DFT results

Crystal	System	Theory	IAO-derived charge of the silicon center [e]	Leaving-hydrogen IAO charge [e]
the third transition state in the aqueous cleavage of the Si-H bond of SiH3-H by water (helped by NH3)	3 further explicit waters, etchant at 1 mol/L, associative path; at this point: H transfer	ωB97M-V/SMD//B3LYP-D4	1.01	-0.46